Simulation summary

Sr3Co2O7 (I4/mmm, No. 139) by r²SCAN+U (remark: the magnetic order is undecided) -> net magnetic moment μ 0.50 μB/atom
NaSiO(OH)3 (R3, No. 146) by r²SCAN+rVV10 -> net magnetic moment μ 0.00 μB/atom
Cs2Li2TiSe4 (P4_2/mcm, No. 132) by r²SCAN+rVV10 -> net magnetic moment μ 0.00 μB/atom
Sr2ReTcO6 (R-3, No. 148) by DFT-r2SCAN -> net magnetic moment μ 0.00 μB/atom
Tl2PbHgSe4 (I-42m, No. 121) by r²SCAN+rVV10 -> net magnetic moment μ 0.00 μB/atom
TlTaO3 (Fd-3m, No. 227) by DFT-PBE -> net magnetic moment μ 0.00 μB/atom
Ag3BiCl6 (C2/m, No. 12) by DFT-r2SCAN -> net magnetic moment μ 0.00 μB/atom
Li2ZnO2 (P2/m, No. 10) by r²SCANh -> net magnetic moment μ 0.00 μB/atom